InGa3Al2As6 [P3m1], +1% biaxial strain in the (11-20) plane, other dimensions held by r2SCAN+rVV10 → electron effective mass 0.07 electron masses
Sc3Y2N5 (scandium yttrium nitride) [I4/mmm] by GGA-PBEsol → volume 12.5 Å³ per atom
KInCr2F10 (potassium indium chromium fluoride) [Pmma] by PBE+U → volume 13.7 Å³ per atom
ZrTi2VSi4 (zirconium titanium vanadium silicide) [Pmmm] by GGA-PBEsol → density of states within about 0.2 eV of the Fermi level 0.581 states/eV per atom